Simulation summary

[PBEsol] Ge4Hf2Si2Ta (C222, #21): average distance from Hf to its 10 nearest neighbors = 2.807 Å
[PBEsol] Ge2HfSi2V (F222, #22): average distance from Hf to its 10 nearest neighbors = 2.737 Å
[PBEsol] ordered Hf0.5Ti0.5Si2 (C2/m, #12): average distance from Hf to its 10 nearest neighbors = 2.727 Å